Simulation summary

At the DFT (PBEsol) level, Au1 Li2 Sn1 [F$\bar{4}$3m] (wavelength: 633, thickness: 10) shows a reflectance contrast between polarisations at 633 nm of 0 points.

According to r²SCAN+U, Ba2La4CuPtO10 [Cmmm] has a r2SCAN+U BTE phonon MFP at 50% thermal conductivity accumulation at 300 K of 10.6 nm and a 4-phonon to total scattering rate ratio τ$_{4ph}$⁻¹/τ$_{tot}$⁻¹ for heat-carrying modes (phonon BTE, r2SCAN+U, 300 K) of 10.8 %.